DFT results

[r²SCAN+U] Gd₂V₂O₇ [#5], (001) surface plane, V termination above O, from the bulk band edges: E_vac − E_VBM = 4.27 eV
[DFT-r2SCAN] NaCuZrS3 [Cmcm], self-trapped electron (remark: no self-trapped carrier was found): E_trap = 0.00 eV
[r²SCAN+rVV10] TlCaSeBr [#160]: vacuum potential jump across the isolated layer = 1.80 eV, layer thickness z_max − z_min from atomic coordinates = 5.07 Å, relaxation strain of the exfoliated layer = -0.5 %, bulk interlayer spacing = 8.03 Å, shortest interatomic distance between layers = 3.75 Å
[r²SCAN with HSE06 band edges] 24R-SiC, Li interstitial: ε(0/+) − Ev = 2.54 eV, Ec − ε(0/+) = 0.06 eV
[r²SCAN+rVV10] YSc₂In₃Te₆ [#12], (001) surface plane, half a layer of In termination above 3 Te: Δz of surface In (positive away from the slab center) = -0.32 Å
[DFT-r2SCAN] YbCd [#221], (111) surface plane, half a layer of Cd termination above Yb: Δz of surface Cd (positive away from the slab center) = -0.31 Å
[DFT-r2SCAN] CuBS2 [I-42d]: energy above the ground-state hull = 0.0 meV/atom, cohesive energy Ec = 4.44 eV per atom, calculated density = 4.09 g/cc
[DFT-r2SCAN] NdPd₂O₄ [#88], (101) surface plane, O termination above NdO: vacuum work function = 4.63 eV
[r²SCAN with HSE06 band edges] Ba2TiO4 [P21/c], Ti vacancy, in the growth that favours it most (remark: further charges may be stable): charge-state +3 formation energy (EF at the VB maximum) = -1.46 eV, charge-state +2 formation energy (EF at the VB maximum) = -0.66 eV, charge-state +1 formation energy (EF at the VB maximum) = 0.88 eV, charge-state 0 formation energy (EF at the VB maximum) = 2.87 eV, charge-state -1 formation energy (EF at the VB maximum) = 5.44 eV, charge-state -2 formation energy (EF at the VB maximum) = 7.70 eV
[DFT-HSE06] InGaZnO4 [P2/m], Sn on In's site next to W on In's site, an ordered alloy (remark: Sn_In–W_In(+4) may not be converged; W_In(+3) may not be converged): complex binding energy (positive = bound) for (Sn_In–W_In)⁴⁺ formed from Sn_In⁺ + W_In³⁺ = -0.88 eV
[DFT-HSE06] zincblende Si₀.₅Ge₀.₅ [#216], defect pair of an O interstitial and a F interstitial, ordered alloy phase (remark: F_i can rearrange into a lower defect): complex binding energy (positive = bound) for (Fᵢ–Oᵢ)⁻ formed from Fᵢ⁻ + Oᵢ⁰ = 0.60 eV
[DFT-r2SCAN] Ca₂Zr₇O₁₆ [#148], neutral vacant Ca site, Ca-rich limit: total magnetic moment change ΔM = 0.0 μ_B
[r²SCAN with HSE06 band edges] MgZrN₂ [#141], native Mg interstitial, Δμ at the growth limit of lowest defect ΔHf (remark: further charges may be stable): formation energy (EF = Eg/2) = 3.16 eV
[DFT-r2SCAN] ZnCr₃(SO₄)₆ [#146]: computed band-gap energy = 0.00 eV
[DFT-r2SCAN] BaLaCuS₃ [#62], (001) surface plane, Cu termination above S, from the bulk band edges: E_vac − E_VBM = 4.98 eV
[DFT-r2SCAN] Ti2W5 [R-3m], (11-20) surface, ending in Ti2W5 over Ti2W5: mean of the two principal surface stresses (tension positive) = 3.6 N/m